First-principles data

- SnCl2 adsorbed on silanol-terminated α-cristobalite SiO2(101), 4.9 single (non-geminal) silanols per nm², coverage 0.61 × 10¹⁴ cm⁻², molecular state: r2SCAN+rVV10 energy cost of deforming the surface to its adsorbed geometry 0.25 eV, E(adsorbate in adsorbed geometry) − E(relaxed free adsorbate) 0.05 eV, adsorbate-surface interaction energy E_int at the adsorbed geometry -1.41 eV, E_ads,nl (nonlocal dispersion part of the adsorption energy) -0.23 eV, zero-point energy change upon adsorption (ΔZPE) 0.02 eV, highest adsorbate harmonic frequency 316 cm⁻¹